First-principles data

* fluorinated (-111)-oriented slab of monoclinic HfO2 with 18.3 × 10¹⁴ fluorine atoms per cm², ligand transfer F* + Al(CH3)3 → CH3* + AlF(CH3)2, which hands CH3 to a top Hf atom (originally bonded to 5 F and 3 O), 1.31 nm² cell: r2SCAN+rVV10 (remark: this method missed its lab check on barriers; a higher saddle may lie on the way; a more strongly bound state lies off this path; the starting site has a lower form; the surface is metastable, as it has a lower form) overall barrier (largest rise from any state to a later one, desorption included) 1.50 eV
* dimerized Ge(100)-(2×1) with one terminal Ge-H bond per dimer atom, etch step (*Ge)2(*GeH)Ge• + FNO(g) → (*Ge)2(*GeH)GeF + NO(g) (the dangling bond taking F from FNO), 1.28 nm² cell: RPBE//r2SCAN+rVV10 (remark: r2SCAN+rVV10 missed its lab check on barriers; no saddle was found; semilocal DFT tends to lower or remove radicals' barriers; the barrier from the intact adsorbed state is unknown) overall barrier (largest rise from any state to a later one, desorption included) 0.00 eV
* β-Si3N4(0001) with respective NH2 and NH surface densities of 6.0 and 6.0 nm⁻², reaction Ga-N-H* + TiCl4 → Ga-N-TiCl3* + HCl (next cycle's ligand exchange; following N-H* + GaMe3 → N-GaMe2* + CH4 and then N-GaMe2* + NH3 → N-GaMe(NH2)* + CH4 and then N-GaMe(NH2)* + NH3 → N-Ga(NH2)2* + CH4; the grafted Ga is bonded to one N and one NH2 of the surface), 1.50 nm² cell: HSE06-D3(BJ)//r2SCAN+rVV10 with a ωB97M-V cluster correction (remark: r2SCAN+rVV10 missed its lab check on barriers; a higher saddle may lie on the way; the path ends above the lowest product, and the step's own rise may be far lower) overall barrier (largest rise from any state to a later one, desorption included) 1.87 eV